{"compound": "rhombohedral sodium hexahydroxostannate (Na2Sn(OH)6)", "space_group": "R-3", "system": "(01-12) surface plane, terminated by H over O and Na, from the bulk band edges", "method": "hybrid DFT (HSE06)", "electron affinity χ [eV]": 1.54}
{"compound": "monoclinic barium tantalum nitride (Ba2TaN3)", "space_group": "C2/c", "system": "(010) surface plane, terminated by 2 Ba over 2 N, 2 Ba and 2 N, from the bulk band edges", "method": "DFT (r2SCAN)", "electron affinity χ [eV]": -0.06}
{"compound": "ullmannite-type BiIrSe", "system": "(210) surface plane, terminated by a half-occupied layer of Ir over Bi2Se2, from the bulk band edges", "method": "hybrid DFT (HSE06)", "electron affinity χ [eV]": 3.82}
{"compound": "orthorhombic Cu2ZnGeSe2S2", "space_group": "Fmm2", "system": "(111) surface plane, terminated by a half-occupied layer of Zn over S, from the bulk band edges", "method": "hybrid DFT (HSE06)", "electron affinity χ [eV]": 4.75}
{"compound": "cubic ruthenium titanium silicide (Ru2TiSi)", "space_group": "Fm-3m", "system": "(111) surface plane, terminated by Ru over Si, from the bulk band edges", "method": "hybrid DFT (HSE06)", "electron affinity χ [eV]": 3.14}
{"compound": "BaCoN3", "space_group": "C2/m", "system": "(001) surface, ending in N over N and Ba, from the bulk band edges", "method": "DFT (r2SCAN)", "electron affinity χ [eV]": 3.75}
{"compound": "trigonal magnesium orthosilicate (Mg2SiO4)", "space_group": "P-3m1", "system": "(10-10) surface plane, terminated by SiO over 2 O, from the bulk band edges", "method": "hybrid DFT (HSE06)", "electron affinity χ [eV]": 2.45}
{"compound": "monoclinic Na2BeGeO4", "space_group": "P21/c", "system": "(102) surface plane, terminated by NaO over Na, from the bulk band edges", "method": "DFT (r2SCAN)", "electron affinity χ [eV]": 1.39}
{"compound": "monoclinic calcium titanium fluoride (CaTiF5)", "space_group": "C2/c", "system": "(110) surface plane, terminated by F over F and Ca, from the bulk band edges", "method": "hybrid DFT (HSE06)", "electron affinity χ [eV]": 2.41}
{"compound": "triclinic vanadium oxydifluoride (VOF2)", "space_group": "P1", "system": "(010) surface plane, terminated by 2 O over VF, from the bulk band edges", "method": "hybrid DFT (HSE06)", "electron affinity χ [eV]": 6.14}
{"compound": "half-Heusler LiCdAs", "space_group": "F-43m", "system": "(100) surface plane, terminated by a half-occupied layer of LiCd over As, from the bulk band edges", "method": "hybrid DFT (HSE06)", "electron affinity χ [eV]": 2.98}
{"compound": "trigonal strontium magnesium phosphide (SrMg2P2)", "space_group": "P-3m1", "system": "(0001) surface plane, terminated by Mg over P, from the bulk band edges", "method": "hybrid DFT (HSE06)", "electron affinity χ [eV]": 2.07}